First-principles data

Hf12TeS3 (P1, triclinic); SevenNet-l3i5 (machine-learned potential) (remark: doubtful); energy of mixing from Hf3Te and Hf3S in the I-4 structure: -2.725 meV/atom